Calculated properties

Task: estimate the r²SCAN+rVV10 result for the band of the C-H stretch of CH bonded to two C (5 modes per cell) at the reacting site after the step O-H* + SiPh(OMe)3 → O-SiPh(OMe)2* + MeOH on hydroxylated α-cristobalite SiO2(101) (single silanols, 4.9 OH/nm²) (supercell cross-section 1.6 nm²) (remark: the product may have lower forms).
Answer: mean length of the stretching bonds 1.086 Å and Cartesian force constant between the bond's two atoms (along the bond) 32.1 eV/Å²

Q: What does rev-vdW-DF2 give for the band of the Si-Si stretch of SiH3 bonded to Si (one mode per cell) at the reacting site after the step Si2H6(g) → Si2H5* + H* (at the two atoms of one dimer (bare Si and bare C)) on silicon (001) (clean, 2x1 reconstruction) (supercell cross-section 2.4 nm²) (remark: the product may have lower forms)?
A: The mean length of the stretching bonds is 2.358 Å.

Q: What does rev-vdW-DF2 give for the band of the antisymmetric N-H stretch of weakly hydrogen-bonded NH2 bonded to Si (one mode per cell) at the reacting site after the step N-H* + SiH3(NiPr2) → N-SiH3* + HNiPr2 on β-Si3N4(0001) with NH2 and NH coverages of 6.0 and 6.0 nm⁻² (supercell cross-section 1.5 nm²) (remark: the product may have lower forms)?
A: The mean length of the stretching bonds is 1.021 Å.

Task: estimate the r²SCAN+rVV10 result for the band of the symmetric C-H stretch of CH3 bonded to N (one mode per cell) at the reacting site after the step SiMe3(NMe2) → SiMe3* + NMe2* on (-111)-oriented monoclinic HfO2 with a bare surface (supercell cross-section 1.3 nm²) (remark: the product may have lower forms).
Answer: mean length of the stretching bonds 1.101 Å and Cartesian force constant between the bond's two atoms (along the bond) 27.5 eV/Å²